Task: estimate the r2SCAN result for Nb2W4Si5 in Ibam.
Answer: Fermi-level density of states 0.56 per eV per atom

Task: estimate the r2SCAN result for the platinum germanide Pt3Ge in I4/mcm.
Answer: Fermi-level density of states 0.17 per eV per atom

Q: What does r²SCAN+U give for BaCo2SbF8 in P-1?
A: The Fermi-level density of states is 0.69 per eV per atom.

Task: estimate the r2SCAN result for the Ba-Ga-Pb compound Ba3Ga2Pb2 in Immm.
Answer: Fermi-level density of states 0.32 per eV per atom

Task: estimate the r2SCAN result for the Ti-Fe-Ru compound Ti2FeRu in Fm-3m.
Answer: Fermi-level density of states 0.21 per eV per atom

Task: estimate the r2SCAN result for LaCuGeN in P4/nmm.
Answer: Fermi-level density of states 0.21 per eV per atom

Task: estimate the r2SCAN result for the Y-Ir-Ga compound Y4IrGa3 in Pmm2.
Answer: Fermi-level density of states 0.77 per eV per atom

Q: What does r2SCAN give for the Ca-Fe-Sn compound Ca3Fe2Sn7 in Cmmm?
A: The Fermi-level density of states is 0.53 per eV per atom.